Relaxed structures from a DFT study of these cases:
- an O vacancy with added N near the interface of monoclinic HfO2(001) on amorphous SiO2
- an O vacancy near the interface of monoclinic HfO2(001) on amorphous SiO2

They can include metastable forms and reference structures, such as a clean host or a free molecule. Learned potentials proposed many of the starting structures, and made any amorphous part.

A periodic cell (Hf50NO177Si39, charge +5), relaxed in r2SCAN:
267
Lattice="11.4649 0 0 0.1224 11.5557 0 0 0 26.6217" pbc="T T T"
O 10.461 1.918 0.027
O 0.545 4.108 0.003
O 2.93 8.678 0.096
O 3.409 11.34 0.087
O 1.264 6.76 0.229
O 7.961 8.937 0.17
O 5.982 4.202 0.265
O 7.42 0.347 0.517
O 2.74 2.307 0.493
O 0.612 9.325 0.472
Hf 5.656 11.449 0.542
O 9.664 5.336 0.601
Hf 3.675 6.819 0.8
O 5.608 6.995 0.774
Hf 10.03 9.072 0.919
Hf 7.624 4.635 1.11
Hf 0.743 2.265 1.162
Hf 9.089 0.888 1.264
Hf 4.591 3.228 1.309
Hf 0.174 5.59 1.508
Hf 2.376 10.134 1.528
O 8.229 2.837 1.711
Hf 6.842 8.119 1.717
O 1.14 0.332 1.781
O 3.516 5.017 1.762
O 5.755 9.789 1.849
O 10.68 7.406 1.996
O 5.411 1.555 2.332
O 10.074 10.792 2.36
O 0.919 3.798 2.516
O 7.741 6.23 2.49
O 3.229 8.377 2.613
O 10.78 1.798 2.713
O 6.255 4.179 2.804
O 8.611 8.72 2.85
O 3.764 11.02 2.803
O 1.503 6.306 2.977
O 8.07 0.698 3.125
O 3.467 2.933 3.199
O 10.34 5.095 3.205
O 1.166 9.749 3.288
Hf 7.116 2.449 3.537
Hf 9.513 6.871 3.536
O 5.886 7.687 3.548
Hf 0.17 0.032 3.618
Hf 2.594 4.699 3.696
Hf 4.77 9.427 3.719
Hf 8.632 10.519 3.946
Hf 3.895 1.153 3.953
Hf 10.888 3.356 4.12
Hf 1.752 7.982 4.11
Hf 6.309 5.792 4.194
O 6.58 10.271 4.328
O 1.889 0.838 4.406
O 8.849 3.053 4.493
O 4.314 5.457 4.533
O 10.907 7.719 4.722
O 5.81 1.5 4.964
O 1.303 3.656 5.116
O 10.427 10.537 5.06
O 8.285 6.087 5.203
O 3.636 8.309 5.202
O 11.119 1.455 5.348
O 6.625 3.909 5.423
O 4.321 10.815 5.353
O 2.03 6.131 5.499
O 8.11 0.081 5.753
O 8.256 8.891 5.801
O 3.583 2.09 5.907
O 10.498 4.385 5.978
O 1.397 8.969 5.976
O 5.96 6.683 6.129
Hf 6.19 11.37 6.078
Hf 1.591 1.728 6.287
Hf 8.533 3.933 6.333
Hf 3.896 6.402 6.415
Hf 11.034 8.586 6.502
N 7.373 9.523 6.461
Hf 9.901 0.384 6.691
Hf 5.28 2.891 6.73
Hf 0.783 5.023 6.82
Hf 3.182 9.684 6.798
Hf 7.738 6.96 7.018
O 2.171 11.438 7.091
O 9.008 2.203 7.215
O 4.378 4.618 7.24
O 11.366 6.822 7.376
O 7.036 8.916 7.496
O 6.164 1.145 7.648
O 1.648 3.33 7.744
O 10.835 10.266 7.685
O 4.041 7.966 7.843
O 8.631 5.446 7.92
O 4.965 10.439 7.908
O 0.082 1.242 7.96
O 6.985 3.577 8.054
O 2.429 5.921 8.132
O 9.344 8.06 8.155
O 4.219 2.434 8.537
O 1.982 9.248 8.543
O 8.778 11.472 8.495
O 11.161 4.645 8.691
O 6.592 6.87 8.775
Hf 7.9 1.816 8.906
Hf 1.052 11.077 8.909
Hf 3.299 4.204 9.058
Hf 10.269 6.405 9.197
Hf 5.541 8.698 9.156
Hf 4.628 0.609 9.255
Hf 0.178 2.819 9.404
Hf 2.432 7.52 9.548
Hf 9.33 9.754 9.453
Hf 7.06 5.067 9.585
O 2.7 0.182 9.691
O 9.641 2.307 9.914
O 5.094 4.738 10.039
O 7.338 9.257 10.043
O 0.503 7.052 10.068
O 11.18 10.084 10.222
O 6.554 0.731 10.264
O 2.026 3.114 10.345
O 8.958 5.273 10.544
O 4.383 7.678 10.496
O 0.46 0.909 10.558
O 7.364 3.162 10.578
O 5.031 10.194 10.551
O 2.844 5.553 10.73
O 9.646 7.791 10.945
O 4.339 1.586 11.062
O 2.072 8.819 11.21
O 8.905 10.834 11.224
O 11.265 3.774 11.312
Hf 6.928 10.681 11.494
Hf 2.313 1.146 11.568
O 6.71 6.104 11.628
Hf 9.277 3.439 11.651
Hf 4.685 5.824 11.798
Hf 6.095 2.226 11.878
Hf 0.123 8.147 11.899
Hf 10.745 11.461 11.888
Hf 3.799 9.409 12.039
Hf 1.584 4.498 12.122
Hf 8.6 6.636 12.403
O 3.165 11.157 12.451
O 5.001 3.775 12.658
O 1.494 6.777 12.665
O 9.632 1.585 12.838
O 10.944 9.765 12.762
O 7.199 0.692 12.873
O 2.563 2.789 12.879
O 0.754 0.555 13.077
O 7.644 3.061 13.093
O 4.012 7.624 13.089
O 5.634 10.359 13.103
O 9.387 4.87 13.168
O 10.572 6.926 13.325
O 3.289 5.309 13.384
O 4.79 1.454 13.642
Si 8.247 1.684 13.727
Si 3.98 2.938 13.68
O 0.508 4.6 13.737
Si 2.724 6.803 13.725
Si 10.671 5.438 14.089
O 8.041 7.283 14.148
O 1.642 9.732 14.239
Si 5.251 11.458 14.297
Si 0.954 11.25 14.457
O 4.07 10.756 15.098
O 10.915 11.088 15.059
O 3.79 3.339 15.169
O 2.278 7.35 15.168
O 8.222 1.65 15.327
O 6.234 0.179 15.405
O 8.975 9.291 15.507
O 1.755 0.413 15.574
O 10.423 5.225 15.644
Si 1.598 8.771 15.594
Si 8.263 7.832 15.69
O 11.499 8.676 15.943
Si 10.387 9.875 16.03
Si 6.902 1.345 16.312
O 6.805 7.904 16.334
Si 3.027 11.064 16.307
O 5.986 2.686 16.417
Si 4.594 3.533 16.566
O 4.77 5.125 16.72
O 2.415 9.607 16.718
O 9.131 6.991 16.787
Si 10.286 5.899 17.13
O 3.559 0.337 17.5
O 0.222 6.589 17.548
O 10.279 10.438 17.509
O 4.636 7.675 17.618
O 3.569 2.977 17.658
O 7.196 0.762 17.771
Si 6.137 8.299 17.755
Si 4.262 6.118 17.92
O 6.347 9.886 17.865
O 2.684 5.979 18.14
O 9.981 4.828 18.328
Si 3.127 1.628 18.418
O 1.546 1.549 18.685
Si 1.27 6.401 18.78
Si 7.049 11.032 18.773
O 6.769 7.641 19.107
Si 10.096 10.607 19.106
O 5.107 5.612 19.202
O 8.496 10.641 19.391
O 10.733 0.396 19.551
O 1.433 7.773 19.594
O 4.008 1.627 19.743
Si 10.761 4.431 19.745
O 0.688 5.257 19.754
Si 0.427 1.468 19.872
O 11.122 2.877 19.918
O 10.808 9.37 19.873
O 5.969 11.283 19.941
Si 6.253 6.406 20.019
O 7.501 5.465 20.379
Si 0.79 8.945 20.475
O 1.853 10.178 20.477
Si 4.863 0.714 20.752
O 9.888 4.827 21.053
O 1.234 1.052 21.243
O 5.54 6.818 21.434
O 5.9 1.667 21.534
Si 8.402 4.98 21.629
Si 2.228 11.273 21.626
O 3.842 11.531 21.663
O 5.275 4.18 21.932
O 0.586 8.493 22.031
O 7.795 3.56 22.188
Si 6.285 2.983 22.352
Si 5.069 5.689 22.487
O 8.342 6.108 22.834
O 3.558 5.815 22.995
O 1.715 10.636 23.061
Si 0.775 9.334 23.389
O 6.032 2.511 23.903
O 5.96 5.809 23.852
O 10.807 9.784 23.992
Si 7.367 6.523 24.063
O 10.125 0.714 24.277
O 11.315 3.002 24.341
O 1.653 4.888 24.334
O 7.162 8.095 24.355
O 3.483 1.413 24.544
Si 3.211 5.219 24.453
O 8.293 10.399 24.49
O 1.373 8.386 24.578
Si 4.745 2.446 24.833
O 10.615 5.478 24.772
Si 9.823 10.776 24.757
O 4.013 3.875 24.902
Si 0.318 4.4 25.003
Si 11.088 1.642 25.127
Si 7.3 9.404 25.287
O 8.052 5.94 25.47
O 3.552 6.267 25.606
O 1.087 1.077 25.69
O 5.944 10.177 25.685
Si 9.636 6.197 25.815
Si 2.725 1.097 25.934
O 10.087 7.715 26.032
Si 1.439 8.232 26.162
O 5.137 1.843 26.328
O 9.979 10.82 26.4

A periodic cell (Hf50NO177Si39, charge +5), relaxed in r2SCAN:
267
Lattice="11.4649 0 0 0.1224 11.5557 0 0 0 26.6217" pbc="T T T"
O 0.514 4.08 0.029
O 10.441 1.841 0.102
O 2.86 8.659 0.086
O 7.937 8.834 0.108
O 3.382 11.322 0.074
O 1.182 6.747 0.201
O 6.131 4.169 0.289
O 2.758 2.287 0.515
O 9.64 5.29 0.532
O 0.568 9.317 0.486
O 7.416 0.238 0.722
O 5.447 7.04 0.711
Hf 5.633 11.408 0.675
Hf 3.534 6.785 0.839
Hf 9.988 8.999 0.905
Hf 0.755 2.252 1.177
Hf 7.748 4.495 1.2
Hf 4.679 3.218 1.31
Hf 9.123 0.768 1.386
Hf 0.13 5.584 1.528
Hf 2.354 10.12 1.508
Hf 6.817 7.982 1.625
O 3.586 4.944 1.743
O 1.125 0.316 1.793
O 8.265 2.668 1.82
O 10.624 7.351 2
O 5.932 9.752 1.983
O 5.451 1.512 2.367
O 10.098 10.678 2.443
O 0.905 3.782 2.532
O 7.744 6.175 2.454
O 3.266 8.397 2.586
O 10.78 1.756 2.75
O 8.608 8.651 2.705
O 3.875 10.995 2.693
O 6.292 4.071 2.813
O 1.631 6.299 2.842
O 3.502 2.899 3.189
O 10.334 5.105 3.241
O 1.207 9.761 3.299
O 8.096 0.511 3.433
O 5.878 7.589 3.487
Hf 0.174 0.021 3.637
Hf 7.147 2.324 3.612
Hf 2.61 4.663 3.656
Hf 9.51 6.925 3.657
Hf 4.796 9.329 3.679
Hf 3.915 1.111 3.907
Hf 8.637 10.192 4.003
Hf 10.878 3.351 4.133
Hf 6.317 5.701 4.14
Hf 1.753 7.947 4.106
O 1.921 0.835 4.365
O 8.86 3.05 4.477
O 4.333 5.391 4.511
O 11.207 7.581 4.566
O 6.644 10.031 4.673
O 5.848 1.312 5.009
O 1.333 3.646 5.107
O 8.227 5.853 5.131
O 3.636 8.246 5.193
O 10.279 10.644 5.171
O 4.207 10.758 5.261
O 11.192 1.456 5.366
O 6.592 3.768 5.385
O 2.058 6.096 5.436
O 8.913 8.32 5.366
O 3.65 2.031 5.891
O 1.321 9.005 5.921
O 10.506 4.298 6.014
O 5.983 6.72 6.075
Hf 5.935 11.21 6.133
Hf 1.657 1.761 6.254
Hf 8.492 3.967 6.313
Hf 10.844 8.574 6.34
Hf 3.919 6.346 6.357
Hf 7.807 7.174 6.749
Hf 3.053 9.614 6.744
Hf 10.098 0.459 6.845
Hf 5.322 2.821 6.752
Hf 0.794 5.034 6.788
O 8 10.502 6.779
O 8.82 2.027 7.001
O 2.19 11.445 7.059
O 4.407 4.566 7.187
O 11.312 6.832 7.239
N 7.55 9.528 7.448
O 6.192 1.042 7.664
O 1.685 3.337 7.726
O 10.972 10.21 7.709
O 8.594 5.602 7.768
O 4.03 7.906 7.815
O 4.908 10.361 7.813
O 0.154 1.277 7.946
O 7.066 3.593 8.011
O 9.385 8.175 8.029
O 2.44 5.903 8.071
O 2.06 9.261 8.544
O 4.295 2.424 8.567
O 9.087 0.136 8.67
O 11.205 4.708 8.654
O 6.739 7.113 8.687
O 7.362 9.791 8.704
Hf 7.95 1.825 8.934
Hf 1.189 11.104 8.909
Hf 3.322 4.202 9.024
Hf 5.47 8.605 9.047
Hf 10.259 6.469 9.09
Hf 4.752 0.595 9.305
Hf 0.204 2.901 9.421
Hf 9.637 9.777 9.429
Hf 7.093 5.168 9.48
Hf 2.436 7.484 9.537
O 2.797 0.184 9.686
O 9.647 2.519 9.809
O 5.1 4.883 9.89
O 0.524 7.073 9.993
O 6.66 0.772 10.287
O 2.063 3.141 10.339
O 11.392 10.112 10.264
O 8.966 5.408 10.408
O 0.495 0.966 10.538
O 4.412 7.688 10.46
O 5.285 10.163 10.493
O 7.345 3.27 10.55
O 2.845 5.575 10.698
O 9.736 7.976 10.685
O 4.386 1.581 11.064
O 8.958 10.817 11.093
O 2.163 8.796 11.18
O 11.267 3.833 11.28
O 6.712 6.002 11.537
Hf 2.35 1.172 11.568
Hf 9.234 3.627 11.628
O 7.325 8.661 11.731
Hf 7.029 10.562 11.703
Hf 4.71 5.816 11.752
Hf 0.158 8.233 11.816
Hf 6.163 2.202 11.858
Hf 10.76 11.546 11.883
Hf 3.927 9.401 11.971
Hf 1.564 4.555 12.131
Hf 8.391 7.034 12.304
O 3.145 11.107 12.343
O 5.001 3.803 12.556
O 1.482 6.838 12.646
O 10.937 9.829 12.719
O 9.659 1.659 12.8
O 7.276 0.671 12.928
O 2.557 2.831 12.877
O 4.04 7.635 13.045
O 0.771 0.607 13.084
O 7.644 3.069 13.079
O 9.286 5.004 13.066
O 10.473 7.069 13.135
O 5.549 10.458 13.164
O 3.273 5.341 13.359
O 4.796 1.524 13.614
Si 3.997 3.015 13.63
Si 8.297 1.722 13.729
O 0.396 4.741 13.66
Si 2.729 6.852 13.687
Si 10.539 5.598 13.956
O 8.01 7.206 14.208
O 1.617 9.811 14.245
Si 5.073 0.004 14.339
Si 0.908 11.305 14.472
O 10.845 11.119 15.016
O 3.852 3.415 15.126
O 2.294 7.422 15.125
O 3.986 10.916 15.131
O 8.246 1.699 15.332
O 6.197 0.274 15.427
O 10.336 5.427 15.53
O 8.929 9.29 15.451
O 1.639 0.465 15.647
Si 1.576 8.821 15.568
Si 8.202 7.84 15.703
O 11.468 8.702 15.886
Si 10.335 9.882 15.976
Si 6.915 1.425 16.312
O 6.741 7.959 16.337
O 6.027 2.783 16.424
Si 2.942 11.132 16.352
Si 4.617 3.604 16.543
O 4.754 5.199 16.707
O 2.369 9.646 16.721
O 9.048 7.058 16.861
Si 10.227 5.964 17.071
O 0.158 6.646 17.519
O 10.213 10.423 17.465
O 3.48 0.368 17.565
O 3.583 3.015 17.611
O 4.569 7.745 17.608
O 7.187 0.824 17.771
Si 6.075 8.355 17.756
Si 4.197 6.184 17.89
O 6.309 9.942 17.858
O 2.615 6.031 18.066
O 9.953 4.824 18.219
Si 3.104 1.712 18.425
O 1.52 1.685 18.686
Si 1.208 6.423 18.735
Si 7.015 11.09 18.758
O 6.673 7.693 19.123
Si 10.054 10.626 19.058
O 4.991 5.673 19.199
O 8.462 10.689 19.377
O 10.726 0.411 19.457
O 1.365 7.767 19.6
Si 10.696 4.447 19.658
O 0.641 5.242 19.676
Si 0.378 1.511 19.832
O 3.979 1.722 19.758
O 10.761 9.402 19.849
O 11.02 2.89 19.893
O 5.922 11.347 19.914
Si 6.156 6.439 20.012
O 7.395 5.466 20.317
Si 0.73 8.955 20.465
O 1.802 10.181 20.462
Si 4.814 0.763 20.743
O 9.812 4.886 20.943
O 1.162 1.061 21.207
O 5.464 6.816 21.446
Si 8.336 5.016 21.55
O 3.653 0.007 21.624
O 5.862 1.668 21.564
Si 2.164 11.289 21.603
O 5.24 4.17 21.951
O 0.51 8.518 22.022
O 7.769 3.591 22.147
Si 6.274 2.99 22.361
Si 5.03 5.678 22.507
O 8.289 6.172 22.723
O 3.529 5.761 23.05
O 1.64 10.662 23.039
Si 0.706 9.354 23.382
O 5.955 5.817 23.841
O 6.067 2.508 23.918
Si 7.353 6.573 23.988
O 10.737 9.781 24.005
O 10.079 0.694 24.327
O 1.696 4.651 24.348
O 7.084 8.141 24.278
O 11.181 2.986 24.397
Si 3.213 5.139 24.504
O 8.224 10.426 24.527
O 3.513 1.426 24.572
O 1.321 8.41 24.563
O 10.69 5.502 24.744
Si 9.761 10.764 24.795
Si 4.801 2.42 24.877
O 4.109 3.87 25.011
Si 0.308 4.35 25.02
Si 11.037 1.618 25.183
O 8.093 6.005 25.348
Si 7.237 9.392 25.285
O 3.437 6.225 25.641
O 1.079 1.109 25.695
Si 9.65 6.187 25.753
O 5.91 10.158 25.786
Si 2.724 1.099 25.941
O 10.126 7.694 26.009
Si 1.367 8.226 26.146
O 5.199 1.803 26.367
O 9.925 10.786 26.442

A periodic cell (Hf50NO177Si39, charge +5), relaxed in r2SCAN:
267
Lattice="11.4649 0 0 0.1224 11.5557 0 0 0 26.6217" pbc="T T T"
O 0.514 4.077 0.026
O 10.441 1.841 0.096
O 2.86 8.656 0.086
O 7.945 8.831 0.118
O 3.382 11.32 0.065
O 1.186 6.745 0.195
O 6.133 4.174 0.287
O 2.76 2.283 0.514
O 9.643 5.291 0.531
O 0.571 9.316 0.485
O 7.413 0.243 0.716
O 5.449 7.056 0.729
Hf 5.63 11.411 0.691
Hf 3.536 6.786 0.834
Hf 9.993 9.002 0.903
Hf 0.755 2.246 1.17
Hf 7.752 4.495 1.197
Hf 4.679 3.222 1.299
Hf 9.122 0.766 1.376
Hf 0.133 5.58 1.521
Hf 2.358 10.122 1.5
Hf 6.829 7.988 1.638
O 3.582 4.944 1.739
O 1.127 0.31 1.781
O 8.266 2.668 1.815
O 10.626 7.348 1.999
O 5.976 9.767 2.029
O 5.452 1.518 2.356
O 10.099 10.681 2.433
O 0.911 3.78 2.528
O 7.748 6.176 2.458
O 3.279 8.4 2.591
O 10.784 1.754 2.745
O 8.618 8.654 2.721
O 3.896 10.998 2.667
O 6.297 4.073 2.812
O 1.63 6.302 2.839
O 3.513 2.907 3.194
O 10.337 5.099 3.237
O 1.22 9.759 3.296
O 8.094 0.506 3.426
O 5.892 7.593 3.506
Hf 0.174 0.014 3.632
Hf 7.141 2.319 3.607
Hf 2.609 4.665 3.653
Hf 9.516 6.92 3.651
Hf 4.795 9.318 3.681
Hf 3.911 1.113 3.892
Hf 8.645 10.203 4.009
Hf 10.884 3.344 4.127
Hf 6.321 5.696 4.141
Hf 1.749 7.943 4.107
O 1.917 0.846 4.353
O 8.864 3.034 4.472
O 4.339 5.395 4.504
O 11.198 7.579 4.569
O 6.662 10.037 4.764
O 5.842 1.315 4.992
O 1.338 3.636 5.105
O 8.243 5.831 5.135
O 10.336 10.624 5.132
O 3.632 8.229 5.2
O 4.148 10.734 5.238
O 11.188 1.451 5.368
O 6.597 3.764 5.383
O 2.06 6.084 5.432
O 8.894 8.315 5.385
O 3.658 1.984 5.909
O 1.308 8.982 5.923
O 10.51 4.285 6.011
O 5.999 6.708 6.084
Hf 5.838 11.212 6.142
Hf 1.655 1.752 6.255
Hf 8.502 3.933 6.308
Hf 10.83 8.569 6.346
Hf 3.922 6.343 6.352
Hf 5.328 2.818 6.747
Hf 7.843 7.113 6.747
Hf 3.024 9.601 6.75
Hf 10.111 0.444 6.841
Hf 0.796 5.026 6.786
O 8.419 10.478 6.787
O 8.824 2.012 7.005
O 2.157 11.431 7.053
O 4.397 4.551 7.17
O 11.312 6.822 7.232
N 7.373 10.206 7.373
O 6.199 1.022 7.668
O 1.69 3.329 7.724
O 10.992 10.202 7.723
O 8.598 5.562 7.774
O 4.034 7.901 7.813
O 4.815 10.383 7.854
O 0.147 1.276 7.953
O 7.056 3.584 8.008
O 9.365 8.145 8.025
O 2.445 5.9 8.069
O 4.308 2.426 8.569
O 2.051 9.251 8.554
O 7.438 9.771 8.561
O 9.088 0.154 8.701
O 11.212 4.705 8.651
O 6.755 7.155 8.668
Hf 7.948 1.84 8.945
Hf 1.18 11.1 8.921
Hf 3.321 4.199 9.02
Hf 5.455 8.625 9.037
Hf 10.266 6.469 9.091
Hf 4.737 0.598 9.317
Hf 0.203 2.9 9.423
Hf 9.639 9.756 9.404
Hf 7.09 5.172 9.486
Hf 2.436 7.479 9.542
O 2.784 0.197 9.692
O 9.642 2.539 9.807
O 5.099 4.899 9.875
O 0.526 7.068 9.997
O 6.66 0.774 10.289
O 2.063 3.143 10.339
O 11.394 10.106 10.273
O 8.964 5.417 10.409
O 0.483 0.97 10.539
O 4.416 7.698 10.453
O 5.294 10.17 10.491
O 7.337 3.282 10.551
O 2.849 5.576 10.698
O 9.74 7.98 10.678
O 4.38 1.584 11.072
O 8.949 10.795 11.074
O 2.168 8.793 11.184
O 11.266 3.835 11.281
O 6.71 6.002 11.526
Hf 2.337 1.174 11.575
Hf 9.233 3.631 11.633
O 7.317 8.656 11.703
Hf 7.03 10.56 11.707
Hf 4.708 5.817 11.754
Hf 0.158 8.242 11.816
Hf 6.16 2.199 11.863
Hf 10.747 11.535 11.875
Hf 3.93 9.403 11.972
Hf 1.561 4.559 12.134
Hf 8.393 7.037 12.298
O 3.145 11.108 12.338
O 4.998 3.806 12.552
O 1.481 6.838 12.644
O 10.915 9.825 12.725
O 9.655 1.66 12.792
O 7.279 0.669 12.928
O 2.554 2.832 12.88
O 4.041 7.63 13.039
O 0.762 0.599 13.074
O 7.642 3.068 13.078
O 9.281 5.008 13.067
O 10.471 7.07 13.127
O 5.549 10.457 13.167
O 3.271 5.341 13.36
O 4.798 1.526 13.614
Si 3.995 3.017 13.631
Si 8.297 1.723 13.731
O 0.391 4.743 13.659
Si 2.727 6.853 13.686
Si 10.536 5.603 13.957
O 8.007 7.218 14.197
O 1.609 9.81 14.237
Si 5.072 0.005 14.342
Si 0.901 11.305 14.468
O 10.84 11.123 15.015
O 3.853 3.419 15.126
O 2.292 7.427 15.122
O 3.982 10.916 15.128
O 8.246 1.7 15.333
O 6.197 0.276 15.427
O 8.923 9.296 15.444
O 10.336 5.436 15.53
O 1.637 0.469 15.635
Si 1.569 8.824 15.564
Si 8.197 7.846 15.698
O 11.461 8.705 15.878
Si 10.328 9.886 15.976
Si 6.914 1.427 16.316
O 6.735 7.958 16.329
Si 2.937 11.137 16.348
O 6.026 2.786 16.422
Si 4.617 3.608 16.545
O 4.754 5.204 16.705
O 2.36 9.653 16.715
O 9.045 7.066 16.854
Si 10.225 5.973 17.072
O 0.155 6.657 17.518
O 10.204 10.424 17.463
O 3.476 0.376 17.558
O 3.582 3.02 17.611
O 4.567 7.75 17.604
O 7.184 0.827 17.773
Si 6.074 8.358 17.751
Si 4.194 6.189 17.887
O 6.317 9.943 17.851
O 2.612 6.036 18.057
O 9.95 4.832 18.217
Si 3.1 1.716 18.425
O 1.517 1.689 18.682
Si 1.207 6.43 18.734
Si 7.014 11.089 18.761
O 6.672 7.693 19.117
Si 10.054 10.627 19.06
O 4.987 5.677 19.197
O 8.461 10.692 19.38
O 10.727 0.41 19.453
O 1.372 7.773 19.598
Si 10.697 4.45 19.656
O 0.642 5.246 19.669
Si 0.373 1.514 19.831
O 3.98 1.722 19.753
O 10.757 9.395 19.841
O 11.013 2.893 19.888
O 5.915 11.341 19.911
Si 6.155 6.441 20.008
O 7.393 5.468 20.315
Si 0.729 8.961 20.458
O 1.797 10.189 20.46
Si 4.812 0.761 20.741
O 9.813 4.894 20.94
O 1.162 1.073 21.206
O 5.466 6.818 21.445
Si 8.337 5.018 21.546
O 3.649 0.013 21.625
O 5.863 1.667 21.559
Si 2.158 11.299 21.598
O 5.24 4.169 21.947
O 0.508 8.521 22.017
O 7.77 3.593 22.144
Si 6.275 2.989 22.354
Si 5.033 5.677 22.502
O 8.289 6.174 22.722
O 3.532 5.757 23.048
O 1.632 10.67 23.037
Si 0.703 9.36 23.375
O 5.955 5.816 23.84
O 6.069 2.509 23.914
Si 7.353 6.571 23.987
O 10.73 9.779 24.001
O 10.074 0.694 24.324
O 7.083 8.137 24.289
O 11.184 2.985 24.391
O 1.701 4.653 24.353
Si 3.219 5.137 24.503
O 8.215 10.426 24.536
O 3.515 1.427 24.566
O 1.32 8.417 24.56
O 10.692 5.5 24.743
Si 9.756 10.763 24.79
Si 4.805 2.417 24.873
O 4.111 3.867 25.02
Si 0.31 4.349 25.016
Si 11.037 1.616 25.175
O 8.095 6.003 25.348
Si 7.235 9.387 25.296
O 3.45 6.225 25.638
O 1.08 1.111 25.691
Si 9.652 6.187 25.751
O 5.907 10.14 25.817
Si 2.725 1.098 25.934
O 10.131 7.693 26.009
Si 1.366 8.226 26.141
O 5.201 1.8 26.364
O 9.925 10.785 26.438
